Calculated properties

homogeneous gas-phase protolytic reaction between TiCl₄ and HI producing TiCl₃I and HCl | ωB97X-D3(BJ) | ΔSr(T = 298 K, P = 1 bar) 8.8 J/(mol K) | ZPE correction to ΔH_rxn 2.0 kJ mol⁻¹